{"compound": "Cl6InNa2Sc", "space_group": "R3", "system": "+0.75% uniaxial strain along [1-100]", "method": "MACE-MPA-0 (machine-learned potential)", "cell volume per atom [A^3/atom]": 29}